Computed values

HSE06 run on monoclinic hafnium dioxide (P21/c), Ti–vacancy complex (Ti_Hf–V_O), charge -2, spin 1, on the O site with 4 Hf at a mean 2.20 Å, about C1 symmetry, nucleus: Ti with 6 O at 2.13 to 2.29 Å, part of the defect and with the most spin (remark: transition-metal guests' couplings missed their lab check; much of the isotropic part may be the PAW potential's error; the orbital term is left out, and may be large) finished: ⁴⁷Ti Fermi contact term a_iso = 31.6 MHz
HSE06 run on rutile titania (P42/mnm), Cu incorporated on the Ti sublattice, charge +2, spin 5/2, about C1 symmetry, nucleus: Ti with 6 O at 1.82 to 2.13 Å, 3.19 Å from the atom with the most spin (remark: hardly checked against measurements for such a metal; a lower, rearranged state exists) finished: ⁴⁷Ti Fermi contact term a_iso = 1.54 MHz, A_dip(⁴⁷Ti) (A∥ = A_iso + 2A_dip) = -0.05 MHz
DD-PBE0 on HSE06 geometries run on tetragonal strontium titanium oxide, Mg incorporated on the Ti sublattice, charge -1, spin 1/2, about C1 symmetry, nucleus: Ti with 6 O at 1.87 to 2.08 Å, 1.95 Å from the atom with the most spin (remark: this charge is never the stable one; some of the distortion may be the host's own) finished: ⁴⁷Ti Fermi contact term a_iso = 4.17 MHz, A_dip(⁴⁷Ti) (A∥ = A_iso + 2A_dip) = -0.20 MHz, e²qQ/h of ⁴⁷Ti = 22.4 MHz, N↑ − N↓ in the atom's Voronoi cell = -0.035 electrons